According to r²SCAN+U+rVV10, Rb₂NiMnCl₆ (P4/mmm) has a calculated minimum direct energy gap of 2.96 eV.
At the r²SCAN+rVV10 level, RuOF₃ (Cmcm) shows a calculated minimum direct energy gap of 0.62 eV.
According to r²SCAN, Au₇P₁₀I (P3̄1m) has a calculated minimum direct energy gap of 0.81 eV.
At the HSE06 level, VBO₄ (I4₁/amd) shows a calculated minimum direct energy gap of 2.43 eV.